Crystal	Space group	Case	Theory	Remark	Result
MgMn₄O₈	C2	-	PBEsol+DMFT	-	long-time d-shell moment in the paramagnet (maximum over sites) 3.858 μB; max. d-shell μ_inst 3.944 μB
CaTi2O4-type Al₂MgO₄	-	substitutional titanium impurity at the magnesium site, 1 in 6	PBEsol+DMFT	-	long-time d-shell moment in the paramagnet (maximum over sites) 1.911 μB; max. d-shell μ_inst 2.022 μB
InNi₂Te	Pbcm	-	PBEsol+DMFT	-	long-time d-shell moment in the paramagnet (maximum over sites) 0.098 μB; max. d-shell μ_inst 0.967 μB; quasiparticle mass renormalisation 1.325
BaO₆RuV(112̄0) surface	P312	7.7 Å film	PBEsol+DMFT	not the ground state	long-time d-shell moment in the paramagnet (maximum over sites) 1.715 μB; max. d-shell μ_inst 2.106 μB